HSE06 gives InAl3BP5 (space group Cm) a mean first-shell distance at the P site of 2.281 Å.
r²SCAN+D3(BJ) predicts that C4HP5 (space group P21/c) has a mean first-shell distance at the P site of 1.808 Å.
r2SCAN predicts that B3 In1 P4 (space group Cm, No. 8) has a mean first-shell distance at the P site of 1.872 Å.
rVV10 gives C2H4P4 (space group Cc) a mean first-shell distance at the P site of 1.974 Å.